Computed values

Ta$_2$AlC (#194), bound B–vacancy pair, with the vacancy on the C site,, B next to 6 Ta
functional: r²SCAN
smallest ħω of the three localized B modes in a rigid host lattice: 84 meV
second-lowest of the three local vibrational mode energies of B (host atoms fixed): 92 meV
highest vibrational mode energy ħω of B (host atoms fixed): 92 meV